Simulation summary

1. Zn₃P₂O₈ (P1̄, #2), uniaxial strain ∥ [010]: -2.25%: G0W0+BSE BSE refractive index at 589 nm 1.762
2. corundum-type indium oxide (R3̄c, #167), under uniaxial strain of -4.5% in the [11̄00] direction, other dimensions fixed: HSE06+BSE BSE refractive index at 589 nm 2.126; vs lab value: unstrained In2O3 (Ia-3): refractive index = 2.043 (single crystal, at 800 nm)
3. MgLa₂SiO₆ (R3̄, #148), (0001)-plane biaxial strain: -3.6%: HSE06+BSE BSE refractive index at 589 nm 2.157
4. Sn2ZnO2Cl2 (C2/m): HSE06+BSE BSE refractive index at 589 nm 2.439